First-principles data

Task: estimate the a mean-field microkinetic model on rev-vdW-DF2 (worse than guessing on published processes) result for thermal ALD of rhodium on Rh(211) with [RhCl(PF3)2]2 as the precursor and Si2H6 as the co-reactant (doses: 10 Pa for 2 s then 100 Pa for 10 s, with 5 s purges) (remark: this model missed its lab check; every site acts as a step edge in the model; some by-products' volatility is assumed; saturation is unsure, as dense layers rebuild the surface; by-products leave only because the model's crowding weakens their binding; unlimited, CVD-like growth from an endless supply of gas, with solid Rh2P favoured).
Answer: net per-cycle Rh growth at 300 °C 63 atoms/nm² and net per-cycle Rh growth at 400 °C 79 atoms/nm²

Q: What does a mean-field microkinetic model on r²SCAN+rVV10//rev-vdW-DF2 (worse than guessing on published processes) give for thermal ALD of RhSi on Si-terminated MnP-type RhSi(011) (axes b < a < c) from Rh(Me-amd)(CO)2, then SiH4 (doses: 10 Pa for 2 s then 100 Pa for 10 s, with 5 s purges, Me-amd: N,N'-dimethylacetamidinate) (remark: this model missed its lab check; growth from the precursor alone may be false; the precursor already loosens a ligand as it lands; the model has no sink for the precursor's carbon, so any that stays limits growth; no growth of RhSi, with solid Si3N4 favoured; that may be false, as this functional puts deposition too far uphill)?
A: The net per-cycle Rh growth at 100 °C is 0.00 atoms/nm² and the net per-cycle Si growth at 100 °C is 0.00 atoms/nm².